DFT results

- LiAl2(OH)6Br in P63/mcm, No. 193: r2SCAN+rVV10 quadrupole coupling size (Br) 2.16 MHz, highest NQR line (Br) 1.08 MHz
- Ba3IrO6 in P4/mnc, No. 128: r2SCAN hole mass (in the ab plane) 2.2 m_e, hole mass (along c) 19 m_e